{"compound": "CdBr₂", "space_group": "P3m1, No. 156", "method": "r2SCAN+rVV10", "V/N [Å³ per atom]": 29}